Simulation summary

## gaseous TaMeCl2, name: dichloro(methyl)tantalum
binary-encounter-Bethe (BEB) theory on G0W0 levels//ωB97X-D3(BJ) results
remark: not checked against measurements; a ground state's spin is unsure
peak total electron-impact ionisation cross-section: 15.7 Å²
electron kinetic energy at the ionisation cross-section peak (E_peak): 66 eV

## gaseous TaCl4(Me-amd), name: tetrachloro(N,N'-dimethylacetamidinato)tantalum
binary-encounter-Bethe (BEB) theory on Hartree-Fock orbitals with an ωB97M-V threshold results
remark: not checked against measurements
peak total electron-impact ionisation cross-section: 28.9 Å²
electron kinetic energy at the ionisation cross-section peak (E_peak): 76 eV

## gaseous SbO, name: antimony monoxide
binary-encounter-Bethe (BEB) theory on Hartree-Fock orbitals with an ωB97M-V threshold results
remark: this method missed its lab check
peak total electron-impact ionisation cross-section: 5.83 Å²

## gaseous WClBr, name: bromochlorotungsten
binary-encounter-Bethe (BEB) theory on G0W0 levels//ωB97X-D3(BJ) results
remark: not checked against measurements; a ground state's spin is unsure
peak total electron-impact ionisation cross-section: 13.9 Å²
electron kinetic energy at the ionisation cross-section peak (E_peak): 62 eV

## gaseous CHBrI2, name: bromodiiodomethane
binary-encounter-Bethe (BEB) theory on Hartree-Fock orbitals with an ωB97M-V threshold results
remark: this method missed its lab check
peak total electron-impact ionisation cross-section: 16.2 Å²

## gaseous [InCl3]2, name: indium trichloride dimer
binary-encounter-Bethe (BEB) theory on G0W0 levels//ωB97X-D3(BJ) results
remark: this method missed its lab check
peak total electron-impact ionisation cross-section: 26.4 Å²

## gaseous InMe2(vinyl), name: dimethyl(vinyl)indium
binary-encounter-Bethe (BEB) theory on G0W0 levels//ωB97X-D3(BJ) results
remark: this method missed its lab check
peak total electron-impact ionisation cross-section: 16.7 Å²

## gaseous VO2(OH), name: hydroxodioxovanadium
binary-encounter-Bethe (BEB) theory on G0W0 levels//ωB97X-D3(BJ) results
remark: not checked against measurements
peak total electron-impact ionisation cross-section: 8.59 Å²
electron kinetic energy at the ionisation cross-section peak (E_peak): 97 eV

## gaseous MoSF3, name: trifluorosulfidomolybdenum
binary-encounter-Bethe (BEB) theory on G0W0 levels//ωB97X-D3(BJ) results
remark: not checked against measurements
peak total electron-impact ionisation cross-section: 11.3 Å²
electron kinetic energy at the ionisation cross-section peak (E_peak): 92 eV

## gaseous ClCN, name: cyanogen chloride
binary-encounter-Bethe (BEB) theory on G0W0 levels//ωB97X-D3(BJ) results
remark: this method missed its lab check
peak total electron-impact ionisation cross-section: 6.16 Å²

## gaseous ZrF4(thf), name: tetrafluoro(tetrahydrofuran)zirconium
binary-encounter-Bethe (BEB) theory on G0W0 levels//ωB97X-D3(BJ) results
remark: not checked against measurements
peak total electron-impact ionisation cross-section: 20.1 Å²
electron kinetic energy at the ionisation cross-section peak (E_peak): 96 eV

## gaseous AlCl2(Me-amd), name: dichloro(N,N'-dimethylacetamidinato)aluminium
binary-encounter-Bethe (BEB) theory on G0W0 levels//ωB97X-D3(BJ) results
remark: this method missed its lab check
peak total electron-impact ionisation cross-section: 24.4 Å²

## gaseous AlOI, name: iodooxoaluminium
binary-encounter-Bethe (BEB) theory on G0W0 levels//ωB97X-D3(BJ) results
remark: this method missed its lab check
peak total electron-impact ionisation cross-section: 9.86 Å²

## gaseous SnO(OH), name: hydroxooxotin
binary-encounter-Bethe (BEB) theory on Hartree-Fock orbitals with an ωB97M-V threshold results
remark: this method missed its lab check
peak total electron-impact ionisation cross-section: 6.53 Å²

## gaseous ZnH(NMe2), name: (dimethylamido)hydridozinc
binary-encounter-Bethe (BEB) theory on G0W0 levels//ωB97X-D3(BJ) results
remark: this method missed its lab check
peak total electron-impact ionisation cross-section: 11.9 Å²

## gaseous Ga(OH)(Me-amd)2, name: bis(N,N'-dimethylacetamidinato)(hydroxo)gallium
binary-encounter-Bethe (BEB) theory on Hartree-Fock orbitals with an ωB97M-V threshold results
remark: this method missed its lab check
peak total electron-impact ionisation cross-section: 32.7 Å²

## gaseous SeO3, name: selenium trioxide
binary-encounter-Bethe (BEB) theory on G0W0 levels//ωB97X-D3(BJ) results
remark: this method missed its lab check
peak total electron-impact ionisation cross-section: 7.33 Å²

## gaseous GaH2(SMe), name: dihydrido(methanethiolato)gallium
binary-encounter-Bethe (BEB) theory on G0W0 levels//ωB97X-D3(BJ) results
remark: this method missed its lab check
peak total electron-impact ionisation cross-section: 11.1 Å²

## gaseous Ge(SiH3), name: (silyl)germanium
binary-encounter-Bethe (BEB) theory on Hartree-Fock orbitals with an ωB97M-V threshold results
remark: this method missed its lab check
peak total electron-impact ionisation cross-section: 9.23 Å²